At the Boltzmann transport at a constant relaxation time (r²SCAN's bands fitted to HSE06's, with spin-orbit coupling) level, BaAg₂GeTe₄ (space group I222) shows a peak power factor with electrons at 300 K for 10 fs of 6.4 μW/(cm K²), a peak power factor with electrons at 300 K for 10 fs along the best axis of 7.6 μW/(cm K²), a peak power factor with holes at 300 K for 10 fs of 3.6 μW/(cm K²), a peak power factor with holes at 300 K for 10 fs along the best axis of 5.7 μW/(cm K²), a Seebeck coefficient without doping at 300 K of 10 μV/K and a conductivity mass with 10²⁰ electrons per cm³ at 300 K of 0.41 mₑ.

According to Boltzmann transport at a constant relaxation time (r²SCAN's bands fitted to HSE06's, with spin-orbit coupling), SbS (space group P3̄m1) has a peak power factor with electrons at 300 K for 10 fs of 6.1 μW/(cm K²), a peak power factor with electrons at 300 K for 10 fs along the best axis of 9.3 μW/(cm K²), a Seebeck coefficient without doping at 300 K of -93 μV/K, a conductivity mass with 10²⁰ electrons per cm³ at 300 K of 0.27 mₑ, a Seebeck coefficient with 10²⁰ electrons per cm³ at 300 K from the bands alone of -36 μV/K and a conductivity mass with 10²⁰ holes per cm³ at 300 K of 0.78 mₑ.

According to Boltzmann transport at a constant relaxation time (r²SCAN's bands fitted to HSE06's, with spin-orbit coupling), AuBr (gold(I) bromide) (space group F4̄3m) has a peak power factor with electrons at 300 K for 10 fs of 1.3 μW/(cm K²), a peak power factor with electrons at 300 K for 10 fs along the best axis of 1.3 μW/(cm K²), a peak power factor with holes at 300 K for 10 fs of 12.0 μW/(cm K²), a peak power factor with holes at 300 K for 10 fs along the best axis of 12.0 μW/(cm K²), a conductivity mass with 10²⁰ electrons per cm³ at 300 K of 0.24 mₑ and a Seebeck coefficient with 10²⁰ electrons per cm³ at 300 K from the bands alone of -24 μV/K.

According to Boltzmann transport at a constant relaxation time (r²SCAN's bands fitted to HSE06's, with spin-orbit coupling), HgCdTe2 (space group R3m) (temperature: 300, bands: hse06, doping: 20) has a peak power factor with electrons at 300 K for 10 fs of 0.6 μW/(cm K²), a peak power factor with electrons at 300 K for 10 fs along the best axis of 0.7 μW/(cm K²), a ratio of the best axis's peak power factor with electrons at 300 K to the worst axis's at that doping of 1.2, a Seebeck coefficient with 10²⁰ holes per cm³ at 300 K from the bands alone of 94 μV/K, a conductivity mass with 10²⁰ holes per cm³ at 300 K of 0.53 mₑ and a complexity factor with 10²⁰ holes per cm³ at 300 K of 1.6.